Computed values

According to PBEsol on HSE06 geometries, the scandium-lithium pair (Sc_Hf–Li_i) in m-hafnium(IV) oxide (charge +1, spin 1/2, about C1 symmetry, nucleus: O with 1 Li at 2.07 Å, 2 Hf at 2.08 to 2.16 Å and 1 Sc at 2.10 Å, 2.62 Å from the atom with the most spin) has a ¹⁷O isotropic hyperfine coupling constant of -9.30 MHz, a uniaxial hyperfine constant b of the oxygen-17 nucleus (A∥ = a + 2b) of -17.1 MHz, a ¹⁷O NQCC of -2.25 MHz and a Voronoi spin population of the atom of 0.112 electrons. According to HSE06 ΔSCF on r2SCAN+rVV10 geometries, a surface F atom (bonded to H and Zn; 0.7 Å above the adsorbate-free surface's top heavy atom; one of 2 alike) beside reacted acetic acid (split into C2H3O2 (on Zn) and H (on F)) on fluorinated wurtzite ZnO(0001), with 5.6 bridging F per nm² (adsorbate coverage of 0.92 per nm²) (remark: its lab check passed, but had no case like this; the slab has an unscreened polarization field; the slab's own field lowers the top's lines by roughly 0.2 eV against the substrate's; other products may be lower) has a F 1s BE (vs. E_vac of the adsorbate-free surface, one-point calibration to experiment) of 690.67 eV. According to HISS, Fe on Ga's site with added H near the interface of Al2O3 on GaN(0001) (Al2O3/GaN interface 1, gallium-polar (0001) orientation of the GaN, 3.4 Å into the GaN) (remark: one site in one model; not checked against measurements) has a final-minus-initial energy of the passivation reaction, exchanging atoms with molecular H2, at EF = Ev + Eg/2 of GaN of 0.13 eV. At the r²SCAN level, an In atom (bonded to 5 O and 1 H; to 4 O without the defect; 1.89 Å from the defect) at an O vacancy holding two H (charge 0; as two H on metals; the missing O was bonded to 2 In and 2 Zn; nearest metals Zn at 2.1 Å, In at 2.3 Å, In at 2.5 Å, In at 3.0 Å and Zn at 3.3 Å) in amorphous indium zinc oxide with an atomic In:Zn ratio of 2:1 (remark: such values missed their lab check, which had only other elements; a learned potential made the glass; includes a lasting rearrangement of the glass) shows a C_Q(¹¹⁵In) of -176 MHz and a ηQ of 0.78. At the transition-state theory with Eckart tunneling on ωB97M-V//ωB97X-D3(BJ) level, the gas-phase abstraction process Al(CH3CH(CH3)O)(CH3)2 + NH2 → Al(CH3CH(CH2)O)(CH3)2 + NH3 (remark: overstated, as the saddle lies below the reactants) shows a log10 of the high-pressure-limit rate constant (cm³ molecule⁻¹ s⁻¹) at 100 °C of -9.3, a log10 of the high-pressure-limit rate constant (cm³ molecule⁻¹ s⁻¹) at 200 °C of -10.0, a log10 of the high-pressure-limit rate constant (cm³ molecule⁻¹ s⁻¹) at 300 °C of -10.7 and a log10 of the high-pressure-limit rate constant (cm³ molecule⁻¹ s⁻¹) at 400 °C of -11.2. At the r2SCAN ΔSCF on HSE06 geometries level, an Al atom (bonded to 4 O at 1.73 to 1.85 Å; 1.9 Å from the defect's centre; 0.9 Å into the amorphous Al2O3 from the interface) at an O vacancy (charge +2; 0.1 Å into the amorphous Al2O3 from the interface) in a stack of Al2O3 (amorphous) on In2O3(001) (bixbyite) (remark: atoms' shifts narrowly missed their lab check; one small model of the interface; includes a wider rearrangement of the stack; the frozen core made Al's shifts 12% off in test molecules) shows an Al 2p core-level shift with respect to the mean binding energy in the interior of a-Al2O3 without the defect of 0.56 eV. According to LAK on r2SCAN geometries, an O atom (neighbours Ga at 1.79 Å (which has 4 O), Ga at 1.84 Å (4 O), Zn at 2.00 Å (5 O); 3.18 Å from the defect) at an O vacancy holding one H (charge +1; as H on metal; the missing O was bonded to 2 Ga and 1 Zn; nearest metals Ga at 1.8 Å, Zn at 2.1 Å, Ga at 2.8 Å, Zn at 2.9 Å and Ga at 3.2 Å) in amorphous Ga-Zn oxide (Ga:Zn = 1:1) (remark: such values missed their lab check; a learned potential made the glass) has a ¹⁷O quadrupole coupling constant (C_Q) of 5.01 MHz and a ηQ of 0.63. At the HSE06-D3(BJ)//r2SCAN+rVV10 level, the reaction SnH3* → SnH2* + H* (decomposition of an adsorbed fragment; the group's H moves to a surface Si atom that is three or more bonds from its site, and its Sn atom bonds to a surface Si atom that is two bonds from its site) at the two atoms of one dimer (Si-SnH3 and Si-H) on otherwise bare Si(001)-(2×1) (2.36 nm² slab cell) (remark: r2SCAN+rVV10 missed its lab check on barriers; a state with two lone dangling bonds may have a lower, spin-polarized form) shows an activation barrier of 0.18 eV and an energy barrier of the reverse step of 1.26 eV. At the r2SCAN+rVV10 level, the reaction As-Se + H2 → As-H + H-Se of one molecule with one As-Se bond in non-crystalline As2Se3 (at one 2.46 Å bond picked as typical, with the attacked As bonded to 3 Se, and the leaving Se to 1 Se and 1 As at an angle of 108° to the bond) (remark: a learned potential made the glass; other bonds change too) shows a zero-point energy correction to the transition-state energy relative to the free gas and the empty glass of 0.08 eV. At the r2SCAN+rVV10//rev-vdW-DF2 level, the reaction 5 TiCpCl3(g) + 31/2 Si2H6(g) → Ti5Si3(s) + 5 cyclo[CH(SiH3)CHCHCHCH](g) + 15/2 SiCl2(g) + 8 H2(g) + 31/2 SiH4(g) (remark: this method missed its lab check, putting depositions too far uphill) shows a ΔE_elec of reaction of 17.51 eV, a reaction Gibbs energy at 200 °C with all gaseous species at partial pressures of 1 bar of 7.69 eV, a reaction Gibbs energy at 300 °C with all gaseous species at partial pressures of 1 bar of 5.87 eV and a reaction Gibbs energy at 400 °C with all gaseous species at partial pressures of 1 bar of 4.09 eV. According to HISS, a Se vacancy with added F near the interface of h-BN on monolayer WSe2 (1.6 Å into the monolayer WSe2 from interface 1) (remark: one site in one model; includes a wider rearrangement of the stack; the same calculation in HSE06 missed its lab check) has a Fermi level at the +1/0 charge-state crossover, relative to the monolayer WSe2 VBM of 0.71 eV and a Fermi level at the 0/-1 charge-state crossover, relative to the monolayer WSe2 VBM of 1.77 eV. At the TASK on r2SCAN+rVV10 geometries level, the Pt(111)/w-Al0.67Sc0.33N(0001)/Pt(111) capacitor in short circuit (8 cation planes, ordered alloy, rarer cation in zigzag chains, fcc Pt strained to fit, abrupt single-domain slab, top electrode terminated by an Ti plane in place of its first Pt plane, P pointing toward the top interface) (remark: the same calculation in HSE06 missed its lab check; an electrode reconstructed) shows an electron barrier height for polarization directed away from the interface of 2.18 eV, an electron Schottky barrier height with polarization pointing toward the interface of 1.22 eV, a hole Schottky barrier height with polarization pointing away from the interface of 1.54 eV and a φBp at the interface where P points from the film into the electrode of 2.50 eV.